At the hybrid DFT (HSE06) level, an Al_Mo center in rhombohedral moly disulfide (each chemical potential set to the energy per atom of the pure element) (remark: a hybrid suits this metal reservoir poorly; not checked against measurements) shows a defect formation enthalpy with the Fermi energy at midgap of 2.82 eV, a favoured charge state with the Fermi energy at the middle of the band gap of -1 e, an energy of formation for net charge 0 with the electron chemical potential at the VBM of 3.24 eV, an energy of formation for net charge -1 with the electron chemical potential at the VBM of 3.49 eV, an energy of formation for net charge -2 with the electron chemical potential at the VBM of 4.21 eV and an energy of formation for net charge -3 with the electron chemical potential at the VBM of 5.39 eV. According to PBEsol on r2SCAN+rVV10 geometries, a shorted capacitor of monoclinic (P21/c) HfO2 (001) between Ti-ended TiN(111) electrodes (8 cation planes thick, clamped to the polar phase's lattice, twofold axis a along the polar phase's long axis, rock-salt TiN strained to fit the film, abrupt single-domain model) (remark: not checked against measurements) has an out-of-plane electric field strength in the film of 0.1 MV/cm.